First-principles data

r²SCAN predicts that Al6 Ba1 Pt1 (Imm2, #44) has a mass per unit volume of 5.08 g/cm³, an E_hull (compound itself excluded from the hull) of 57 meV per atom, a cohesive energy per atom of 4.14 eV atom⁻¹ and a DOS at EF of 0.35 per eV per atom.
r2SCAN+D4 predicts that rhombohedral Bi2Te3 (R-3m) has a mass per unit volume of 7.51 g/cm³ and an E_hull (compound itself excluded from the hull) of -64 meV per atom. In experiments on it, the density is 7.815 g/cm³ (tellurobismuthite).
r2SCAN+U gives Ca1 Mn1 Na1 O4 (Pnma, #62) a mass per unit volume of 3.08 g/cm³ and an E_hull (compound itself excluded from the hull) of 12 meV per atom.
r²SCAN gives C1 Si1 Ti3 (Pm3̄m, #221) a mass per unit volume of 4.38 g/cm³, an E_hull (compound itself excluded from the hull) of 240 meV per atom, a cohesive energy per atom of 5.90 eV atom⁻¹ and a DOS at EF of 0.87 per eV per atom.
r²SCAN predicts that Mn2GeO4 (Pnma) has a mass per unit volume of 4.84 g/cm³, an E_hull (compound itself excluded from the hull) of 15 meV per atom and a cohesive energy per atom of 5.00 eV atom⁻¹. As measured, Mn2GeO4 (Pnma) has a density of 4.82 g/cm³ (α, olivine type, X-ray density).
r²SCAN predicts that Mo1 O5 Zr1 (C2/c, #15) has a mass per unit volume of 3.84 g/cm³, an E_hull (compound itself excluded from the hull) of 88 meV per atom and a cohesive energy per atom of 6.35 eV atom⁻¹.
r²SCAN gives Au10 Sr1 Zn2 (Fmmm, #69) a mass per unit volume of 14.91 g/cm³, an E_hull (compound itself excluded from the hull) of 19 meV per atom, a cohesive energy per atom of 3.29 eV atom⁻¹ and a DOS at EF of 0.27 per eV per atom.
r²SCAN predicts that Ni3 P4 Sc2 (Cmce, #64) has a mass per unit volume of 5.35 g/cm³, an E_hull (compound itself excluded from the hull) of 168 meV per atom, a cohesive energy per atom of 4.84 eV atom⁻¹ and a DOS at EF of 0.50 per eV per atom.
r²SCAN gives Cr1 Ge1 Ni14 (P4/mmm, #123) a mass per unit volume of 9.08 g/cm³, an E_hull (compound itself excluded from the hull) of 31 meV per atom, a cohesive energy per atom of 4.56 eV atom⁻¹ and a DOS at EF of 1.06 per eV per atom.
r2SCAN+rVV10 gives As3 In4 P1 (Pmm2, #25) a mass per unit volume of 5.41 g/cm³, an E_hull (compound itself excluded from the hull) of 2 meV per atom and a cohesive energy per atom of 3.27 eV atom⁻¹.
r²SCAN predicts that Ba15 Cd1 O64 Ti24 (Cm, #8) has a mass per unit volume of 4.83 g/cm³, an E_hull (compound itself excluded from the hull) of 79 meV per atom and a cohesive energy per atom of 6.40 eV atom⁻¹.
r²SCAN predicts that Rh1 S1 Sn1 (P2₁/c, #14) has a mass per unit volume of 7.49 g/cm³, an E_hull (compound itself excluded from the hull) of -5 meV per atom and a cohesive energy per atom of 4.49 eV atom⁻¹.